1. regular Si-N bond near the interface of Si2N2O on Si(001), 2.2 Å into the amorphous Si2N2O from interface 1, total charge 0, reaction: Si-N + HF → Si-F + H-N: r2SCAN+rVV10 + transition-state theory with a kT/h prefactor (remark: one path at one site in one model; the bonds that change differ from those named; may include a change elsewhere in the stack; more than one step, with one saddle converged; not checked against measurements) log10 of the zero-point-corrected forward rate per second (at 125 °C) 6.5, log10 of the zero-point-corrected forward rate per second (at 400 °C) 9.4, log10 of the zero-point-corrected reverse rate per second (at 125 °C) -16.4, log10 of the zero-point-corrected reverse rate per second (at 400 °C) -4.2
2. wurtzite GaN with Ca on 16.7% of the cation sites and Ti on 16.7% of the cation sites, (0001) film at 0% biaxial strain, one quasi-random Ga32Ca8Ti8N48 cell: r2SCAN+rVV10 (remark: not checked against measurements) static permittivity perpendicular to c (at fixed strain) 11.67, static permittivity along c (at fixed strain) 13.84
3. a-SiO2 slab with 4.1 surface OH per nm², reaction O-H* + Hf(MeCp)2Me(OMe) → O-Hf(MeCp)2Me* + MeOH (Hf(MeCp)2Me(OMe) = methoxo(methyl)bis(methylcyclopentadienyl)hafnium) at a full inhibitor layer of acetic acid (bound by AcOH + OH* → C2H3O2* + H2O; 3.4 per nm²), less one molecule per cell,, 1.45 nm² slab cell, gas phase at 10 Pa: transition-state theory on HSE06-D3(BJ)//r2SCAN+rVV10 (remark: not checked against measurements; one patch of a glass that a learned potential made; the slab has a lower form; with estimated vibrations) log10 of the net rate per site in s⁻¹, ignoring competing reactions (150 °C) -2.2, log10 of the net rate per site in s⁻¹, ignoring competing reactions (250 °C) -2.5, log10 of the net rate per site in s⁻¹, ignoring competing reactions (350 °C) -2.8
4. Mo (Im-3m), free-standing (100) slab, 1.1 nm thick,, 7 ML, T = 300 K, I ∥ [001]: PBEsol + non-self-consistent spin-orbit coupling on rescaled r2SCAN geometries (remark: not checked against measurements; functionals differ widely on its moments) ballistic conductance per width (Fermi level shifted by -0.2 eV) 10.2 G₀/nm, ballistic conductance per width (Fermi level shifted by -0.1 eV) 12.9 G₀/nm, ballistic conductance per width (Fermi level shifted by +0.1 eV) 14.1 G₀/nm, ballistic conductance per width (Fermi level shifted by +0.2 eV) 14.1 G₀/nm
5. gas-phase oxidative addition Ir(EtCp) + CH4 → IrH(EtCp)(CH3): ωB97M-V//ωB97X-D3(BJ) Eckart tunneling factor at the highest transition state (100 °C, singlet path) 1, Eckart tunneling factor at the highest transition state (200 °C, singlet path) 1, Eckart tunneling factor at the highest transition state (300 °C, singlet path) 1, Eckart tunneling factor at the highest transition state (400 °C, singlet path) 1
6. CH2C(ads) → CHC(ads) + H(ads) on the Ir(211) surface: harmonic transition-state theory on optB88-vdW//rev-vdW-DF2 (remark: the same calculation in rev-vdW-DF2 missed its lab check on barriers) log10 of the forward rate constant in s⁻¹ (200 °C) 9.9, log10 of the forward rate constant in s⁻¹ (300 °C) 10.4, log10 of the forward rate constant in s⁻¹ (400 °C) 10.8, log10 of the backward rate constant in s⁻¹ (300 °C, per site at unit coverages) 5.1
7. gas-phase dissociation SiCpF3⁻ → SiCpF2 + F⁻: ωB97M-V//ωB97X-D3(BJ) (remark: not checked against measurements; the ion is at best metastable) dissociation energy at 0 K 3.33 eV
8. monoclinic (P21/c) HfO2 with Lu on 3.12% of the cation sites and Ta on 3.12% of the cation sites, stress-free, one quasi-random Hf30LuTaO64 cell: HSE06 hybrid DFT (remark: not checked against measurements) computed band gap (counting any defect levels) 5.2 eV
9. Cu on Mo's site in amorphous Mo2C, mean over sites: RPBE on r2SCAN geometries (remark: not checked against measurements; a learned potential made the glass) substitution energy (against bulk Cu and bulk Mo) 0.82 eV
10. the reactant complex of the gas-phase reaction CH3C(O)OH + Si(CH3)(OSiH3)3 → CH4 + Si(OSiH3)3(OC(O)(CH3)), singlet; second reactant: a molecular model of a methyl; surface modeled: a low-k organosilicate: r2SCAN-D4//ωB97X-D3(BJ) (remark: not checked against measurements) enthalpy at 298 K relative to the separated reactants -33.5 kJ/mol
11. β-Si3N4(0001) surface terminated with 6.0 NH2 and 6.0 NH per nm², band of the N-H stretch of hydrogen-bonded NH2 bonded to Si (one mode per cell) at the reacting site after the step N-H* + Hf(NEtMe)4 → N-Hf(NEtMe)3* + HNEtMe, supercell cross-section 1.5 nm²: DFT (PBEsol) (remark: the product may have lower forms) mean length of the stretching bonds 1.033 Å
12. reaction Ta(CH3O)5(g) + 4 [Al(N(CH3)2)3]2(g) → Al3Ta(s) + 5 Al(N(CH3)2)2(CH3O)(g) + 14 CH3NCH2(g) + 7 H2(g): r2SCAN+rVV10//rev-vdW-DF2 (remark: this method missed its lab check, putting depositions too far uphill) electronic reaction energy 29.44 eV, reaction free energy with each gas at 1 bar (200 °C) 10.21 eV, reaction free energy with each gas at 1 bar (300 °C) 6.78 eV, reaction free energy with each gas at 1 bar (400 °C) 3.34 eV
13. hydrogen interstitial defect in amorphous In-Ga-Zn oxide of metal composition In:Ga:Zn = 4:1:1, simulation cell of 174 atoms, sample ID 2: r2SCAN + transition-state theory (remark: a learned potential made the glass; the activation energy is too high, to judge by measurements) activation energy of the defect's diffusivity (charge +1, 100 to 400 °C) 1.01 eV, log10 of the diffusivity's Arrhenius prefactor in cm²/s (charge +1, 100 to 400 °C) -2.8
14. graphite cut parallel to the (0001) plane, one impact of a neutral 5 eV Ar atom, projectile launched 60° from the normal, aimed to miss one top-layer carbon atom by 1.42 Å and another by 1.17 Å, 0 K substrate: r2SCAN molecular dynamics (remark: the total energy wasn't well conserved; one trajectory, not a mean) greatest recoil energy of any of the slab's C atoms 0.17 eV
15. Ga + Rh system (two neutral atoms in free space), lowest state found, impact parameter b = 0, vs. Ecm: scalar-relativistic r2SCAN (remark: not checked against measurements) distance of closest approach (at 1 eV) 1.731 Å, distance of closest approach (at 3 eV) 1.661 Å, distance of closest approach (at 10 eV) 1.517 Å, distance of closest approach (at 30 eV) 1.328 Å, distance of closest approach (at 100 eV) 1.083 Å, distance of closest approach (at 300 eV) 0.847 Å
16. polar o-phase of Hf0.5Zr0.5O2 (Pca2₁), (001) film, +2% biaxial strain, Hf16Zr16O64 SQS cell, homogeneous polarization switching via Pbcm with O crossing the cation planes: r2SCAN meta-GGA (remark: not checked against measurements) switching barrier 173.6 meV per formula unit, spontaneous polarization (half the charge switched along c) 72.5 μC/cm²